Simulation summary

A (010) slab of PtGa<sub>15</sub>Ge<sub>4</sub>Sb<sub>8</sub>Te<sub>4</sub> (space group Cm) was studied in r²SCAN+rVV10, where its surface energy equals 0.7 J/m².
CdAlSbTe (space group R3m) was studied in an optimally tuned hybrid with spin-orbit coupling, where its calculated energy gap equals 1.7 eV.
ScInS<sub>3</sub> (space group Cmc2<sub>1</sub>) was studied in r²SCAN, where its static dielectric constant for point-charge screening equals 11.4.
The (11-2) surface of MnGaF5 (space group C2/c) was studied in HSE06, as a correction to r²SCAN+rVV10, where its ionization energy (HSE06) equals 7.98 eV and its hybrid-functional (HSE06) electron affinity at the most stable facet equals 3.14 eV.